Simulation summary

When LaHfNbO5 (P2_1) is calculated with r2SCAN+rVV10, the mass density is 7.78 g/cm3, the energy relative to competing phases is 28 meV per atom and the atomization energy per atom is 7.50 eV per atom.
We ran r2SCAN+DMFT at 600 K with a fixed double counting, paramagnetic on BaFeZnAs2 (P4/nmm) (double counting: fixed, bands: r2scan, kelvin: 600) and found that its charge gap of the paramagnetic DMFT solution is 0.0 eV, its largest long-lived local moment along one axis in paramagnetic DMFT is 1.25 μB and its maximum DMFT instantaneous local moment √⟨m_z²⟩ is 2.21 μB.